Compound & Functional & Shortest C-Mo distance (adsorbate C, surface Mo) [Å] & Longest C–C bond in the adsorbed species [Å] & C–H bond length in the adsorbate [Å] \\
\hline
cyclo[CCCHCHCH] adsorbed on Mo/N-terminated β-Mo2N(001) & rev-vdW-DF2 & 2.10 & 1.46 & 1.09 \\